Computed values

optB86b-vdW run on bilayer of GaSe-type In2SSe (Se-In-In-S from the bottom) on InSe sliding from AbbA BaaB to AbbA CbbC stacking, sites labeled bottom to top, uppercase for anions and lowercase for cations, strained to the same lattice parameter (remark: not checked against measurements; sensitive to the choice of valence shells) finished: interlayer binding energy (in AbbA CbbC stacking) = 19.05 meV/Å², sliding barrier (out of AbbA CbbC stacking) = 21.08 meV per unit cell, sliding barrier per area (out of AbbA CbbC stacking) = 1.535 meV/Å², sliding barrier (out of AbbA BaaB stacking) = 15.76 meV per unit cell, peak interlayer shear stress (out of AbbA CbbC stacking) = 337 MPa
hybrid DFT (HSE06) run on O vacancy with 2 added H atoms near the amorphous HfO2/amorphous InGaZn4O7 interface, 6.7 Å into the a-InGaZn4O7 from interface 1 (remark: one site in one model; a lower structure may be missing; the passivant doesn't stay bonded at the defect; includes a wider rearrangement of the stack; not checked against measurements) finished: defect passivation energy, H2 molecule reference, mid-gap Fermi level of amorphous InGaZn4O7 (negative = energy released) = -2.27 eV
harmonic transition-state theory on optB88-vdW//rev-vdW-DF2 run on SiHCl* → SiCl* + H* on the Si-terminated CoSi2(111) surface (remark: the same calculation in rev-vdW-DF2 missed its lab check on barriers) finished: log₁₀ of the forward rate constant kf (s⁻¹) at 200 °C = 3.9, log₁₀ of the forward rate constant kf (s⁻¹) at 300 °C = 5.5, log₁₀ of the forward rate constant kf (s⁻¹) at 400 °C = 6.7, log10 of the reverse rate constant in s⁻¹ at 300 °C, per site at unit coverages = 6.0
r²SCAN ΔSCF on HSE06 geometries run on a-Al2O3/a-InGaZnO4 stack, O atom (bonded to 4 Al at 1.85 to 1.98 Å; 4.0 Å from the defect's centre; 1.1 Å into the amorphous Al2O3 from the interface) at an O vacancy (charge +2; 5.1 Å into the amorphous Al2O3 from the interface) in a stack (remark: atoms' shifts narrowly missed their lab check; one small model of the interface; includes a wider rearrangement of the stack; not converged with the cell's size) finished: O 1s BE shift vs. the same atom without the defect = 1.56 eV
hybrid DFT (HSE06) run on a C vacancy with N in place of Si beside it near the interface of SiO2 on the polar faces of 4H-SiC, 3.8 Å into the 4H-SiC from interface 1, the Si face, (0001), of 4H-SiC against SiO2 (remark: one site in one model; shallow levels aren't counted; the defect moves or rebonds away from this site; includes a wider rearrangement of the stack; a broken-symmetry spin state) finished: stable charge state at the VBM of 4H-SiC = 0.00 e, equilibrium defect charge with EF aligned to the bottom of the conduction band of 4H-SiC = -3 e
r²SCAN+rVV10 run on a free-standing (100) film of 6 cation layers cut from polar orthorhombic (Pca21) ZrO2, polar axis c, at +3% biaxial strain, bare (remark: not checked against measurements; it may have no barrier to the lower form; only metastable; the k-mesh can miss a band edge) finished: depth of the bulk conduction band minimum below the higher of the two surface vacuum levels = 3.38 eV, electron affinity from the bulk CBM at the surface with the lower vacuum level = 3.23 eV
r²SCAN+rVV10 run on clean Si(001)-2×1, with its top layer of As, reaction Al (adatom) + As (top layer) → Al (top layer) + As (adatom) (incorporation of an adatom), 2.36 nm² cell (remark: not checked against measurements) finished: incorporation energy ΔE (exothermic negative) = 0.12 eV
DFT (r2SCAN) run on tetragonal Si2W (I4/mmm, No. 139), interstitial Li diffusion (remark: not checked against measurements) finished: migration energy in the (001) plane = 2.31 eV, upper limit on the migration energy for diffusion in all three dimensions = 3.31 eV